Q: What does HSE06 hybrid DFT give for Si substituting for Ge in Y3NiAl3Ge2 in P31m (1 in 6)?
A: The substitution energy is 0.16 eV.

Task: estimate the HISS result for Ti5WGe2Si2(010) in Cmmm (film 4.4 angstroms in thickness) (remark: doubtful: it includes the strain energy of another functional's geometry).
Answer: surface energy 1.35 J/m2

Task: estimate the HISS+SOC result for neutral Sn on the Pb site (site 3 of 3) in Pb6SnS7 in Immm (28-atom simulation cell).
Answer: calculated widest gap near the Fermi level 0.272 eV and calculated gap between filled and empty levels 0.272 eV

Q: What does r2SCAN meta-GGA give for Ru2CoNi in R-3m (remark: doubtful)?
A: The calculated band gap is 0.00 eV.

Q: What does DFT (PBEsol) give for Cs2TaF2Br4 in C2/m?
A: The elastic Debye temperature is 109.2 K.

Q: What does r2SCAN meta-GGA give for Ra replacing Cs in CsBF4 in Pnma (1/4 substitution)?
A: The substitution energy is 1.38 eV.

Q: What does DFT (PBEsol) give for the (010) surface of LaIrAl in Pnma (4.2 Å film)?
A: The work function is 2.40 eV.

Task: estimate the r²SCAN+D3(BJ)-ATM result for Mo substituting for Ga in rhombohedral LaGaO3 in R-3c (1 in 8).
Answer: net spin moment of the cell 3 μB and largest spin moment on one atom 1.776 μB

Task: estimate the r2SCAN meta-GGA result for Pt4Ni4Ga in I4/mmm (remark: doubtful).
Answer: lowest optical phonon at the zone centre (negative if imaginary) 94.55 cm⁻¹

Q: What does r2SCAN meta-GGA give for YLu3W4N12 in C2?
A: The volume is 15.1 Å³/atom.

Q: What does DFT (PBEsol) give for Sb replacing Ru in WC-type RuB (1/18 substitution)?
A: The substitution energy is 4.89 eV.

Q: What does MACE-MPA-0 (machine-learned potential) give for Ni6Ga8Al in R-3?
A: The lowest optical phonon at the zone centre (negative if imaginary) is 79.73 cm⁻¹.

Task: estimate the DFT (PBEsol) result for Sb replacing Cr in CrAl3 in I4/mmm (1/8 substitution).
Answer: density of states within about 0.4 eV of the Fermi level 0.437 states/eV per atom, spin polarisation near the Fermi level 1.24 %, net spin moment of the cell 2.233 μB and largest spin moment on one atom 2.154 μB

Task: estimate the r2SCAN meta-GGA result for PdTi2Ge2(100) in P4/mbm (film 12.8 angstroms in thickness).
Answer: mean distance to the nearest neighbour 2.535 Å, distance between the film's outermost nuclei 11.76 Å and shortest distance between two atoms 2.446 Å

Q: What does r²SCAN+SOC give for BaPdNiGa in R3m?
A: The density of states within about 0.4 eV of the Fermi level is 0.519 states/eV per atom.

Q: What does HSE06 hybrid DFT give for CsGaBiH in P3m1?
A: The mean electron mass is 0.03 m_e.